DFT results

| compound | case | functional | adsorption selectivity S_ads |
|---|---|---|---|
| ATS-SiO₂ (380 K, 1 bar) | Cl₂/N₂ mixture, 5% Cl₂ | VASP (rev-vdW-DF2) | 27.8 |